First-principles data

formula	symmetry	case	theory	remark	result
GeSe	R-3m	holes	r2SCAN+SOC	The undoped crystal's own electrons and holes change the coefficient by 10 μV/K or more up to 10¹⁹ per cm³ at 300 K, up to 10²⁰ at 600 K and up to 10²⁰ at 900 K, and the second set's often at heavier doping and lower temperature too. Those values, of which some even have their sign reversed, hang on the gap, and on giving electrons and holes the same relaxation time. r2SCAN usually makes a gap too narrow. HSE06 gives these bands a gap of 0.23 eV	Seebeck coefficient at 300 K and a carrier concentration of 1e+18 cm⁻³ -83 μV/K; Seebeck coefficient at 300 K and a carrier concentration of 1e+19 cm⁻³ 181 μV/K; Seebeck coefficient at 300 K and a carrier concentration of 1e+20 cm⁻³ 88 μV/K
CaTe2	I4/mcm	electrons	HSE06+SOC	-	Seebeck coefficient at 300 K and a carrier concentration of 1e+18 cm⁻³ -620 μV/K; Seebeck coefficient at 300 K and a carrier concentration of 1e+19 cm⁻³ -423 μV/K; Seebeck coefficient at 300 K and a carrier concentration of 1e+20 cm⁻³ -236 μV/K; Seebeck coefficient at 300 K and a carrier concentration of 1e+21 cm⁻³ -104 μV/K
BaSnGe3O9	P-6c2	electrons	r2SCAN+SOC	-	Seebeck coefficient at 300 K and a carrier concentration of 1e+18 cm⁻³ -374 μV/K; Seebeck coefficient at 300 K and a carrier concentration of 1e+19 cm⁻³ -187 μV/K; Seebeck coefficient at 300 K and a carrier concentration of 1e+20 cm⁻³ -53 μV/K
Pb3Zr2TiO9	Cm	holes	r2SCAN+SOC	-	Seebeck coefficient at 300 K and a carrier concentration of 1e+18 cm⁻³ 523 μV/K; Seebeck coefficient at 300 K and a carrier concentration of 1e+19 cm⁻³ 326 μV/K; Seebeck coefficient at 300 K and a carrier concentration of 1e+20 cm⁻³ 143 μV/K; Seebeck coefficient at 300 K and a carrier concentration of 1e+21 cm⁻³ 48 μV/K
Mg2Cd3Se5	I-4m2	electrons	r2SCAN+SOC	-	Seebeck coefficient at 300 K and a carrier concentration of 1e+18 cm⁻³ -261 μV/K; Seebeck coefficient at 300 K and a carrier concentration of 1e+19 cm⁻³ -98 μV/K; Seebeck coefficient at 300 K and a carrier concentration of 1e+20 cm⁻³ -26 μV/K
MgSn2O5	Cmcm, #63	electrons as charge carriers	HSE06+SOC	-	Seebeck coefficient at 300 K and a carrier concentration of 1e+18 cm⁻³ -340 μV/K; Seebeck coefficient at 300 K and a carrier concentration of 1e+19 cm⁻³ -157 μV/K; Seebeck coefficient at 300 K and a carrier concentration of 1e+20 cm⁻³ -43 μV/K
BaAgVS4	P21/m, #11	hole carriers	r2SCAN+SOC	The undoped crystal's own electrons and holes change the coefficient by 10 μV/K or more up to 10¹⁸ per cm³ at 900 K, and the second set's often at heavier doping and lower temperature too. Those values hang on the gap, and on giving electrons and holes the same relaxation time. r2SCAN usually makes a gap too narrow. HSE06 gives these bands a gap of 1.83 eV	Seebeck coefficient at 300 K and a carrier concentration of 1e+18 cm⁻³ 606 μV/K; Seebeck coefficient at 300 K and a carrier concentration of 1e+19 cm⁻³ 409 μV/K; Seebeck coefficient at 300 K and a carrier concentration of 1e+20 cm⁻³ 220 μV/K; Seebeck coefficient at 300 K and a carrier concentration of 1e+21 cm⁻³ 77 μV/K
BaPd(SeO3)2	C2/c	holes	HSE06+SOC	-	Seebeck coefficient at 300 K and a carrier concentration of 1e+18 cm⁻³ 569 μV/K; Seebeck coefficient at 300 K and a carrier concentration of 1e+19 cm⁻³ 371 μV/K; Seebeck coefficient at 300 K and a carrier concentration of 1e+20 cm⁻³ 183 μV/K; Seebeck coefficient at 300 K and a carrier concentration of 1e+21 cm⁻³ 58 μV/K